[r2SCAN meta-GGA] alpha-Al2O3 (#167), Sb substitutional on Al, net spin 0 μB at charge 0 and 1 μB at charge -1: mass-weighted displacement ΔQ between the charge states (0/-1) = 3.98 amu^½ Å, largest displacement of an atom between the charge states (0/-1) = 0.33 Å